Within DFT (PBEsol), interstitial B at the Σ7 (321)[-111] symmetric tilt grain boundary in CsCl-type RuAl (area per solute atom of 1.00 nm²) (remark: not checked against measurements) is found to have a minimum segregation energy over all sites, referenced to an interstitial site in bulk RuAl (negative = attractive) of -1.49 eV.